Computed values

Formula	Symmetry	System	Theory	Remark	Result
InGaZnO₄ quenched into the amorphous state at 3 K ps⁻¹	-	Zn atom (bonded to 4 O; 3.21 Å from the defect) at interstitial H (charge -1; as H on metal; nearest metals Zn at 1.7 Å, In at 2.0 Å, Ga at 2.4 Å, Zn at 3.0 Å and Ga at 3.1 Å)	DFT (r2SCAN)	not checked against measurements; a learned potential made the glass; usually not the lowest form at this charge; without the cell's charged background, about 0.2 eV higher per unit of positive charge; with the core hole its sign may differ	Zn 1s XPS binding energy shift (initial-state approximation) referenced to the mean of all Zn sites in the defect-free film -0.30 eV; defect-induced initial-state shift in the Zn 1s binding energy of the same atom -0.23 eV
atomic O adsorbed on fluorinated monoclinic HfO2(001), with 7.6 bridging F per nm²	-	θ = 0.95 nm⁻²	RPBE-D3//r2SCAN+rVV10	not checked against measurements; one of several forms of this termination; the surface is metastable, as it has a lower form	binding energy to the surface (negative if bound) -1.75 eV; adsorption energy relative to ½ O₂ 1.14 eV
(2×1)-reconstructed Si(100) surface with each dimer atom capped by one H	-	C atom (in C4H10AlO; bonded to 3 H and C; one of 2 alike) of the adsorbed product of the step Si-H* + AlMe2(OiPr) → Si-AlMe(OiPr)* + CH4, θ = 0.85 nm⁻²	r2SCAN+rVV10	the product may have lower forms	d_C-H 1.09 Å; C-C bond distance 1.52 Å; Δz above the uppermost heavy atom of the adsorbate-free surface 4.2 Å
AlIr	Pm-3m	Clᵢ defect, Cl absorbed from Cl₂ gas into its preferred site, coordinated to 2 Al and 2 Ir	PBEsol on rescaled r2SCAN geometries	not checked against measurements; the real crystal is probably full of vacancies, unlike this ideal one; the small cell strains the interstitial, raising its energy	dissolution energy neglecting zero-point vibrations 7.79 eV; zero-point-corrected dissolution energy (zero-point term from r²SCAN) 7.85 eV
initially clean Cu(111) after adsorption of 6.1 S atoms per nm²	-	surface unit cell of 0.66 nm²	RPBE//r2SCAN+rVV10	r2SCAN+rVV10 missed its lab check on level shifts	vacuum level relative to the Fermi level 5.70 eV; change in work function from the unmodified surface 1.04 eV
amorphous 2:2:1 indium-gallium-zinc oxide	-	In atom (bonded to 6 O; 2.63 Å from the defect) at interstitial H (charge -1; as a hydroxyl; nearest metals Ga at 2.6 Å, In at 2.6 Å, Ga at 2.6 Å, In at 2.7 Å and Ga at 3.1 Å)	HSE06 on r2SCAN geometries	such values missed their lab check, which had only other elements; a learned potential made the glass; it may ionize in a larger cell; metals trap two of the electrons, and in HSE06 such forms are almost never as stable as charge +1	quadrupole coupling constant C_Q of ¹¹⁵In -223 MHz
Bi₂LaLi	P4/nmm	at the r2SCAN equilibrium geometry	LAK	without dispersion, so weakly bound layers or chains may lie too far apart	ρλ along the a axis at constant λ 18.3 ×10⁻¹⁶ Ω m²; resistivity–mean free path product for transport along c, constant-λ approximation 129 ×10⁻¹⁶ Ω m²; constant-mean-free-path ρλ (harmonic mean over the three principal axes) 25.6 ×10⁻¹⁶ Ω m²
gas-phase dissociative electron attachment e⁻ + AlMeBr2 → AlBr2 + CH3⁻	-	-	r2SCAN-D4//ωB97X-D3(BJ)	not checked against measurements	thermochemical threshold at 0 K 3.34 eV